Computed values

## SrTaNO2 (space group Pmc21), -1% uniaxial strain along [010]
PET-MAD-S 1.6 (machine-learned potential) results
strain energy per atom: 0.997 meV/atom
uniaxial stress (tension positive): -2.285 GPa

## monoclinic Rb4TeSSe4 (space group Cm), (100) biaxial strain, ε = +0.8%
PBEsol results
strain energy per atom: 0.332 meV/atom
avg. in-plane stress (+ = tension): 0.225 GPa

## monoclinic Lu2Br5 (space group P21/m), -3% strain applied along the [010] axis
rVV10 results
strain energy per atom: 4.650 meV/atom
uniaxial stress (tension positive): -1.803 GPa

## monoclinic FePd4Ni4 (space group C2/m), +2% (100) biaxial strain, out-of-plane dimension fixed
SevenNet-l3i5 (machine-learned potential) results
strain energy per atom: 13.47 meV/atom
avg. in-plane stress (+ = tension): 7.869 GPa

## orthorhombic CaZrO3 (space group Pnma), +1.6% uniaxial strain along [010]
PET-OMAD-S (machine-learned potential) results
strain energy per atom: 2.309 meV/atom
uniaxial stress (tension positive): 3.581 GPa

## rhombohedral Be2BO3H (space group R-3c), (0001) biaxial strain, ε = -1.5%
PET-OMat-S+D3(BJ) (machine-learned potential) results
strain energy per atom: 6.007 meV/atom
avg. in-plane stress (+ = tension): -6.788 GPa

## face-centered cubic argon, (111) biaxial strain, ε = -0.8%
PET-OMat-S+D3(BJ) (machine-learned potential) results
strain energy per atom: 0.163 meV/atom
avg. in-plane stress (+ = tension): -0.075 GPa

## Ag6GeSO8 (space group I41/amd), +1% biaxial strain in the (001) plane
MS-PBEl results
strain energy per atom: 0.441 meV/atom
avg. in-plane stress (+ = tension): 0.681 GPa

## SnTe2 (space group Pa-3), +3% biaxial strain in the (111) plane
r2SCAN results
strain energy per atom: 4.352 meV/atom
avg. in-plane stress (+ = tension): 0.669 GPa

## tetragonal YMn2Co2 (space group I4/mmm), (110) biaxial strain, ε = -1%
MACE-MPA-0 (machine-learned potential) results
strain energy per atom: 1.629 meV/atom
avg. in-plane stress (+ = tension): -1.669 GPa

## rock-salt niobium monocarbide (space group Fm-3m), under +1.12% shear between [110] and [001]
MEAM (force field) results
strain energy per atom: 0.803 meV/atom
σ_shear: 1.938 GPa

## tetragonal TiCo4Ge3 (space group I4/mmm), (001) biaxial strain, ε = -2.4%
PET-OMat-S (machine-learned potential) results
strain energy per atom: 2.272 meV/atom
avg. in-plane stress (+ = tension): -1.219 GPa